Simulation summary

compound  symmetry  theory  average DOS within approximately ±0.2 eV of the Fermi level [states/eV per atom]  near-EF spin polarization [%]  highest spin moment of any atom [μB]
Ba2RuCoO6  Fm-3m, No. 225  MVS  0.469  -29.92  3.068